We ran HSE06 on a Ga DB (N_3 back-bonds) with added O, SiO2 on polar GaN, near-interface (0.7 Å into the GaN from interface 1, the Ga face, (0001), of GaN against SiO2) (remark: one site in one model; the site was built around H, so may be tight; a lower structure may be missing; the passivant also bonds to other atoms; not checked against measurements) and found that its O binding energy at fixed charge state q = +1 (free-atom reference, positive = bound) is 1.96 eV, its O binding energy at fixed charge state q = 0 (free-atom reference, positive = bound) is 4.01 eV, its O binding energy at fixed charge state q = -1 (free-atom reference, positive = bound) is 6.73 eV, its E_b vs. free O atom (E_F = E_V of GaN, positive when bound) is 1.96 eV, its energy released on binding a free O atom with the Fermi level in the middle of the GaN band gap is 3.17 eV and its binding energy relative to an isolated O atom with the Fermi level at the conduction band minimum of GaN (positive = bound) is 6.17 eV.
We ran r²SCAN on a Si dangling bond (backed by two Si and one O) with added O near the interface of HfO2/SiO2 on Si(001) (0.5 Å into the Si from interface 4, the lower (001) face of Si against SiO2) (remark: one site in one model; the site was built around H, so may be tight; a lower structure may be missing; the passivant also bonds to other atoms; includes a wider rearrangement of the stack; not checked against measurements) and found that its O binding energy at fixed charge state q = -1 (free-atom reference, positive = bound) is 7.06 eV, its E_bind (isolated O atom reference, E_F = E_VBM(Si), > 0 if bound) is 6.22 eV, its O detachment energy to a free atom (electron chemical potential at Si midgap, positive if bound) is 6.60 eV and its O binding energy with respect to the isolated atom, Fermi energy at the conduction-band edge of Si (positive if binding is favourable) is 6.98 eV.
When a Ga dangling bond (backed by three N) with added O near the interface of Si3N4 on the polar faces of GaN (0.6 Å into the GaN from interface 1, the Ga face, (0001), of GaN against Si3N4) is calculated with HISS (remark: one site in one model; the site was built around H, so may be tight; a lower structure may be missing; the passivant also bonds to other atoms; not checked against measurements), the E_b vs. free O atom (E_F = E_V of GaN, positive when bound) is 1.48 eV and the energy released on binding a free O atom with the Fermi level in the middle of the GaN band gap is 5.53 eV.